DFT results

TcClF3 (space group #176) / r2SCAN+rVV10 / formation energy: -2.03 eV per atom
MgVO2 (space group #166) / r2SCANh / magnetic moment: 0.00 μB per atom
Mn2RuP3 (space group Pnma) / DFT-r2SCAN / largest atomic moment: 2.52 μB / magnetisation: 0.00 T / size of the spin polarisation at Fermi level: 0.00 % / lead of parallel spins over the best other order: -32 meV per magnetic atom
FeCuC (space group #12) / DFT-r2SCAN (remark: the magnetic order is undecided) / largest atomic moment: 2.83 μB / magnetisation: 0.94 T / size of the spin polarisation at Fermi level: 37 % / lead of parallel spins over the best other order: 0.0 meV per magnetic atom